Calculated properties

HfZrO4 (Pc), W replacing Hf next to a Zr monovacancy, polar orthorhombic phase, Hf and Zr in alternate (001) planes, charge -3, spin 1/2, about C1 symmetry, nucleus: O with 1 W at 1.94 Å, 1 Zr at 2.21 Å and 1 Hf at 2.24 Å, 1.94 Å from the atom with the most spin by DFT-HSE06 → oxygen-17 hyperfine interaction tensor eigenvalue closest to zero 8.94 MHz, ¹⁷O HFC principal value A_ii (second largest in magnitude) 9.48 MHz, largest-magnitude principal value of the ¹⁷O hyperfine tensor -17.9 MHz, core-polarisation term of the isotropic ¹⁷O HFCC 5.10 MHz
rutile TiO2, Mo replacing Ti, charge 0, spin 1, about C2h symmetry, nucleus: O with 2 Ti at 1.96 to 2.00 Å and 1 Mo at 1.97 Å, 1.97 Å from the atom with the most spin, mean of 2 alike by DFT-HSE06 → oxygen-17 hyperfine interaction tensor eigenvalue closest to zero 4.38 MHz, ¹⁷O HFC principal value A_ii (second largest in magnitude) -4.50 MHz, largest-magnitude principal value of the ¹⁷O hyperfine tensor 7.37 MHz, core-polarisation term of the isotropic ¹⁷O HFCC 0.19 MHz
alpha-Al2O3 (R-3c), C replacing Al next to Ca replacing Al, charge -1, spin 1/2, about C1 symmetry, nucleus: O with 1 C at 1.43 Å and 3 Al at 1.91 to 2.11 Å, 1.43 Å from the atom with the most spin by DFT-HSE06 → oxygen-17 hyperfine interaction tensor eigenvalue closest to zero -25.5 MHz, ¹⁷O HFC principal value A_ii (second largest in magnitude) -27.4 MHz, largest-magnitude principal value of the ¹⁷O hyperfine tensor -57.2 MHz, core-polarisation term of the isotropic ¹⁷O HFCC 5.74 MHz
bixbyite In2O3 (Ia-3), Ga replacing In next to N replacing O, charge +3, spin 1, on the In site with 6 O at a mean 2.19 Å, about C1 symmetry, nucleus: O with 1 N at 1.25 Å and 2 In at 2.44 to 2.48 Å, 1.25 Å from the atom with the most spin by DFT-HSE06 (remark: the ground state is unsure) → oxygen-17 hyperfine interaction tensor eigenvalue closest to zero 28.2 MHz, ¹⁷O HFC principal value A_ii (second largest in magnitude) -42.1 MHz, largest-magnitude principal value of the ¹⁷O hyperfine tensor -70.6 MHz, core-polarisation term of the isotropic ¹⁷O HFCC 45.9 MHz
ZnO, Rh replacing Zn, charge 0, spin 3/2, about C3v symmetry, nucleus: O with 4 Zn at 1.96 to 1.98 Å, 4.99 Å from the atom with the most spin, mean of 3 alike by DFT-HSE06 → oxygen-17 hyperfine interaction tensor eigenvalue closest to zero -0.64 MHz, ¹⁷O HFC principal value A_ii (second largest in magnitude) -0.64 MHz, largest-magnitude principal value of the ¹⁷O hyperfine tensor -1.22 MHz, core-polarisation term of the isotropic ¹⁷O HFCC 0.08 MHz
tetragonal rutile SnO2, Al replacing Sn next to N replacing O, charge -1, spin 1/2, about C2v symmetry, nucleus: O with 3 Sn at 2.06 to 2.08 Å, 2.99 Å from the atom with the most spin, mean of 4 alike by DFT-HSE06 → oxygen-17 hyperfine interaction tensor eigenvalue closest to zero -0.17 MHz, ¹⁷O HFC principal value A_ii (second largest in magnitude) -0.43 MHz, largest-magnitude principal value of the ¹⁷O hyperfine tensor -6.14 MHz, core-polarisation term of the isotropic ¹⁷O HFCC 1.21 MHz
tetragonal HfSiO4 (I41/amd), Cu replacing Hf, charge +1, spin 2, about C1 symmetry, nucleus: O with 1 Si at 1.63 Å, 1 Cu at 1.97 Å and 1 Hf at 2.28 Å, 1.97 Å from the atom with the most spin by DFT-HSE06 (remark: a lower, rearranged state exists) → oxygen-17 hyperfine interaction tensor eigenvalue closest to zero -12.0 MHz, ¹⁷O HFC principal value A_ii (second largest in magnitude) -12.8 MHz, largest-magnitude principal value of the ¹⁷O hyperfine tensor -28.0 MHz, core-polarisation term of the isotropic ¹⁷O HFCC 4.33 MHz
rutile GeO2 (P42/mnm), Sb replacing Ge next to a Ge monovacancy, charge -2, spin 1/2, about C1 symmetry, nucleus: O with 3 Ge at 1.88 to 1.93 Å, 2.47 Å from the atom with the most spin by DFT-HSE06 → oxygen-17 hyperfine interaction tensor eigenvalue closest to zero -2.79 MHz, ¹⁷O HFC principal value A_ii (second largest in magnitude) -3.51 MHz, largest-magnitude principal value of the ¹⁷O hyperfine tensor -43.8 MHz, core-polarisation term of the isotropic ¹⁷O HFCC 10.9 MHz
quartz (SiO2) (P3221), Zr replacing Si next to interstitial O, charge -1, spin 1/2, about C1 symmetry, nucleus: O with 2 Si at 1.59 to 1.62 Å, 2.57 Å from the atom with the most spin by DFT-HSE06 → oxygen-17 hyperfine interaction tensor eigenvalue closest to zero -11.2 MHz, ¹⁷O HFC principal value A_ii (second largest in magnitude) -11.3 MHz, largest-magnitude principal value of the ¹⁷O hyperfine tensor -20.4 MHz, core-polarisation term of the isotropic ¹⁷O HFCC 2.02 MHz
hexagonal La2O3 (P-3m1), Ge replacing La next to H in an interstitial position, charge +1, spin 1/2, about Cs symmetry, nucleus: O with 1 H at 0.98 Å and 5 La at 2.58 to 2.85 Å, 3.28 Å from the atom with the most spin by DFT-HSE06 (remark: this charge is never the stable one) → oxygen-17 hyperfine interaction tensor eigenvalue closest to zero -11.0 MHz, ¹⁷O HFC principal value A_ii (second largest in magnitude) -11.1 MHz, largest-magnitude principal value of the ¹⁷O hyperfine tensor -22.3 MHz, core-polarisation term of the isotropic ¹⁷O HFCC 2.71 MHz
monoclinic HfO2 (P21/c), Pd replacing Hf, charge -1, spin 1/2, about C1 symmetry, nucleus: O with 3 Hf at 2.14 to 2.25 Å and 1 Pd at 2.16 Å, 2.16 Å from the atom with the most spin by DFT-HSE06 → oxygen-17 hyperfine interaction tensor eigenvalue closest to zero -7.15 MHz, ¹⁷O HFC principal value A_ii (second largest in magnitude) -7.33 MHz, largest-magnitude principal value of the ¹⁷O hyperfine tensor -17.3 MHz, core-polarisation term of the isotropic ¹⁷O HFCC 2.05 MHz
MgO, Ti replacing Mg next to an O monovacancy, charge -1, spin 3/2, about C4v symmetry, nucleus: O with 6 Mg at 2.06 to 2.15 Å, 3.57 Å from the atom with the most spin, mean of 4 alike by DFT-HSE06 → oxygen-17 hyperfine interaction tensor eigenvalue closest to zero -6.43 MHz, ¹⁷O HFC principal value A_ii (second largest in magnitude) -6.51 MHz, largest-magnitude principal value of the ¹⁷O hyperfine tensor -9.55 MHz, core-polarisation term of the isotropic ¹⁷O HFCC 0.55 MHz
C-type Y2O3, Ca replacing Y next to H in an interstitial position, charge -1, spin 1/2, on the Y site with 6 O at a mean 2.28 Å, about C1 symmetry, nucleus: O with 4 Y at 2.24 to 2.34 Å and 1 H at 2.54 Å, 2.54 Å from the atom with the most spin, mean of 2 alike by DFT-HSE06 (remark: this charge is never the stable one) → oxygen-17 hyperfine interaction tensor eigenvalue closest to zero -4.56 MHz, ¹⁷O HFC principal value A_ii (second largest in magnitude) -4.65 MHz, largest-magnitude principal value of the ¹⁷O hyperfine tensor -24.9 MHz, core-polarisation term of the isotropic ¹⁷O HFCC 5.53 MHz
monoclinic ZrO2, F replacing O next to Y replacing Zr, charge +1, spin 1/2, on the O site with 3 Zr at a mean 2.09 Å, about C1 symmetry, nucleus: O with 3 Zr at 2.07 to 2.18 Å, 2.59 Å from the atom with the most spin by DFT-HSE06 → oxygen-17 hyperfine interaction tensor eigenvalue closest to zero 0.18 MHz, ¹⁷O HFC principal value A_ii (second largest in magnitude) 0.29 MHz, largest-magnitude principal value of the ¹⁷O hyperfine tensor -57.5 MHz, core-polarisation term of the isotropic ¹⁷O HFCC 16.4 MHz
β-Ga2O3, Ti replacing Ga, charge 0, spin 1/2, on the Ga site with 6 O at a mean 2.00 Å, about Cs symmetry, nucleus: O with 3 Ga at 1.86 to 2.05 Å and 1 Ti at 2.14 Å, 2.14 Å from the atom with the most spin, mean of 2 alike by DFT-HSE06 → oxygen-17 hyperfine interaction tensor eigenvalue closest to zero -0.53 MHz, ¹⁷O HFC principal value A_ii (second largest in magnitude) 2.65 MHz, largest-magnitude principal value of the ¹⁷O hyperfine tensor 3.33 MHz, core-polarisation term of the isotropic ¹⁷O HFCC -0.06 MHz
tetragonal SrTiO3 (I4/mcm), Rh on Ti's site, charge 0, spin 1/2, about C1 symmetry, nucleus: O with 2 Ti at 1.88 to 2.03 Å and 2 Sr at 2.65 to 2.69 Å, 4.25 Å from the atom with the most spin by DFT-HSE06 (remark: some of the distortion may be the host's own) → oxygen-17 hyperfine interaction tensor eigenvalue closest to zero 0.30 MHz, ¹⁷O HFC principal value A_ii (second largest in magnitude) 0.34 MHz, largest-magnitude principal value of the ¹⁷O hyperfine tensor -4.14 MHz, core-polarisation term of the isotropic ¹⁷O HFCC 1.17 MHz